* NdS3Yb (Cmcm), at 300 K: r2SCAN median free path of the heat carriers 19 nm, median group speed of heat-conducting phonon modes 2.1 km s⁻¹, median τ of heat-carrying phonons 9.5 ps